First-principles data

AlIn₃NAs₃ (Cm); r2SCAN (remark: without LO-TO splitting); ω_max(Γ): 606 cm^-1
Ca2HFCl2 (P-4m2); r2SCAN; electron effective mass: 0.64 m_0
Bi₂Mn₂BaO (P4/mmm); r2SCAN; atomic volume: 24.4 Å³ per atom
wolframite-type MoMgO₄, -3.6% biaxial strain in the (001) plane; PBEsol (remark: without LO-TO splitting); ω_max(Γ): 919 cm^-1